DFT results

* Tl2MnSb2Se6 (space group C2/m): r2SCAN+rVV10 Drude plasma energy ħΩ_p 2.02 eV, RMS Fermi velocity 3.09 ×10⁵ m/s, ρλ 40.0 ×10⁻¹⁶ Ω m², minimum plasma frequency 1.79 eV, ħω_p (max) 2.21 eV, resistivity–mean free path product along the best axis 33.1 ×10⁻¹⁶ Ω m²